First-principles data

At the harmonic transition-state theory on optB88-vdW//rev-vdW-DF2 level, SiOC(CF3)(CHC(CF3)(O))* dissociation to Si* + hfac* on the (111) facet of iridium (hfac: hexafluoroacetylacetonate) (remark: the same calculation in rev-vdW-DF2 missed its lab check on barriers) shows a base-10 logarithm of the forward reaction rate constant in s⁻¹ at 200 °C of 6.5, a base-10 logarithm of the forward reaction rate constant in s⁻¹ at 300 °C of 7.7, a base-10 logarithm of the forward reaction rate constant in s⁻¹ at 400 °C of 8.5 and a log10(k_rev/s⁻¹) at 300 °C, per site at unit coverages of 10.6.